Computed values

When KMnP (space group P4/nmm) is calculated with r2SCAN meta-GGA, the minimum manganese–phosphorus bond distance d_min is 2.50 Å and the minimum potassium–phosphorus bond distance d_min is 3.28 Å.

When MgSn2O5 (space group No. 63) is calculated with r2SCAN meta-GGA, the minimum magnesium–oxygen bond distance d_min is 1.97 Å and the minimum tin–oxygen bond distance d_min is 1.99 Å.

When ordered InSb0.125As0.875 (space group No. 216) is calculated with r2SCAN+rVV10, the minimum indium–arsenic bond distance d_min is 2.63 Å and the minimum indium–antimony bond distance d_min is 2.75 Å.

We ran r2SCAN+rVV10 on Cs2SnSe3 (space group C2/m) and found that its minimum tin–selenium bond distance d_min is 2.47 Å and its minimum cesium–selenium bond distance d_min is 3.49 Å.

We ran r2SCAN meta-GGA on SmPdAs (space group No. 186) and found that its minimum palladium–arsenic bond distance d_min is 2.51 Å and its minimum samarium–palladium bond distance d_min is 3.09 Å.

We ran r2SCAN meta-GGA on PuOCl (space group P4/nmm) and found that its minimum plutonium–oxygen bond distance d_min is 2.34 Å and its minimum plutonium–chlorine bond distance d_min is 3.12 Å.

When Sr2HoNbO6 (space group No. 14) is calculated with r2SCAN meta-GGA, the minimum niobium–oxygen bond distance d_min is 2.00 Å, the minimum holmium–oxygen bond distance d_min is 2.23 Å and the minimum strontium–oxygen bond distance d_min is 2.51 Å.

When Ba2CeSbO6 (space group C2/m) is calculated with r2SCAN+U, the minimum antimony–oxygen bond distance d_min is 2.00 Å, the minimum cerium–oxygen bond distance d_min is 2.34 Å and the minimum barium–oxygen bond distance d_min is 2.77 Å.